Calculated properties

| Crystal | Space group | Functional | Result |
|---|---|---|---|
| CaLaMg4Pt2 | Amm2 | r2SCAN meta-GGA | average QTAIM charge of Ca 1.33 e; average QTAIM charge of La 1.22 e; average QTAIM charge of Mg 1.05 e; average QTAIM charge of Pt -3.38 e |
| MnNbS4 | C2/m | r2SCAN+rVV10 | EFG V_zz (Mn) 2.26 ×10²¹ V/m²; manganese electric field gradient (EFG) asymmetry parameter 0.11; absolute value of the nuclear quadrupole coupling constant of manganese 18.1 MHz; highest NQR transition frequency for Mn 5.41 MHz; EFG V_zz (Nb) 5.79 ×10²¹ V/m²; niobium electric field gradient (EFG) asymmetry parameter 0.29 |